Task: estimate the r2SCAN+rVV10 result for Lu3Zn2P3S2 (R3m, no. 160) (spin-unpolarized).
Answer: E_form -1.4 eV per atom

Task: estimate the r2SCAN+U result for Rb3Co4O8 (C2, no. 5).
Answer: E_form -1.3 eV per atom

Q: What does r2SCAN meta-GGA give for Na2PdCl5 (P-1) (no spin)?
A: The E_form is -1.4 eV per atom.

Q: What does r2SCAN meta-GGA give for NiTiS3 (R-3, no. 148)?
A: The E_form is -1.0 eV per atom.

Experimentally, LuIr (Pm-3m) has a formation enthalpy of -171 kJ/mol (298 K, high temperature calorimetry).
Q: What does r2SCAN meta-GGA give for CsCl-type LuIr?
A: The E_form is -1.0 eV per atom.

Task: estimate the DFT (PBE) result for CuMn2SnSe4 (I-42m, no. 121).
Answer: E_form -0.3 eV per atom

Task: estimate the r2SCAN meta-GGA result for Rb2SrS4 (I-42d, no. 122).
Answer: E_form -1.3 eV per atom

Q: What does r2SCAN meta-GGA give for PaB12 (Fm-3m, no. 225)?
A: The E_form is -0.3 eV per atom.